With LAK on r²SCAN geometries, we obtain for a Zn atom (bonded to 4 O; 2.97 Å from the defect) at interstitial H (charge -1; as a hydroxyl; nearest metals Zn at 2.3 Å, Zn at 2.3 Å, Ga at 2.4 Å, Zn at 2.4 Å and Zn at 2.6 Å) in amorphous oxide of Ga and Zn in the atomic ratio 1:5 (remark: such values missed their lab check; a learned potential made the glass; it may ionize in a larger cell; metals trap two of the electrons, and in HSE06 such forms are almost never as stable as charge +1) a ⁶⁷Zn NMR quadrupolar coupling parameter C_Q of -18.6 MHz.
With HSE06 on r²SCAN geometries, we obtain for a Zn atom (bonded to 4 O; 2.64 Å from the defect) at interstitial H (charge +1; as a hydroxyl; nearest metals Zn at 2.4 Å, Zn at 2.4 Å, Zn at 2.5 Å, Zn at 2.6 Å and In at 2.8 Å) in amorphous oxide of In and Zn in the atomic ratio 1:2 (remark: such values missed their lab check; a learned potential made the glass) a ⁶⁷Zn NMR quadrupolar coupling parameter C_Q of -6.5 MHz.
With HSE06 on r²SCAN geometries, we obtain for a Zn atom (bonded to 4 O; 2.53 Å from the defect) at an O vacancy holding two H (charge +2; as one H on metal and a hydroxyl; the missing O was bonded to 4 Zn; nearest metals Zn at 1.9 Å, Zn at 2.0 Å, Zn at 2.2 Å, Zn at 2.4 Å and Zn at 2.7 Å) in amorphous oxide of In and Zn in the atomic ratio 1:5 (remark: such values missed their lab check; a learned potential made the glass) a ⁶⁷Zn NMR quadrupolar coupling parameter C_Q of 14.7 MHz.
With LAK on r²SCAN geometries, we obtain for a Zn atom (bonded to 4 O at 1.92 to 2.22 Å) (the higher in coupling of 2 such) in amorphous oxide of Ga and Zn in the atomic ratio 1:1 (undefected host, quenched structure no. 5) (remark: such values missed their lab check; a learned potential made the glass) a ⁶⁷Zn NMR quadrupolar coupling parameter C_Q of 30.1 MHz.
With LAK on r²SCAN geometries, we obtain for a Zn atom (with a share of the trapped electrons; neighbours O at 2.03, 2.06 and 2.06 Å; nearest metal Zn at 2.45 Å; 2.31 Å from the defect) at interstitial H (charge -1; as a hydroxyl; nearest metals Zn at 2.3 Å, Zn at 2.5 Å, Zn at 2.5 Å, Zn at 2.6 Å and Zn at 2.9 Å) in amorphous phase of In-Ga-Zn-O with 1:1:4 cation stoichiometry (remark: such values missed their lab check; a learned potential made the glass; metals trap two of the electrons, and in HSE06 such forms are almost never as stable as charge +1; includes a lasting rearrangement of the glass) a ⁶⁷Zn NMR quadrupolar coupling parameter C_Q of -14.1 MHz and an electric field gradient asymmetry parameter of 0.25.
With LAK on r²SCAN geometries, we obtain for a Zn atom (bonded to 4 O; 3.77 Å from the defect) at an O vacancy with one H 4.0 Å away (charge -1; as H on metal; the missing O was bonded to 1 Ga and 2 Zn; the metals nearest to the vacant site are Zn at 1.4 Å, Zn at 1.7 Å, Ga at 2.1 Å, Ga at 3.1 Å and Zn at 3.2 Å) in amorphous oxide of Ga and Zn in the atomic ratio 1:2 (remark: such values missed their lab check; a learned potential made the glass; metals trap two of the electrons, and in HSE06 such forms are almost never as stable as charge +1) a ⁶⁷Zn NMR quadrupolar coupling parameter C_Q of 15.3 MHz.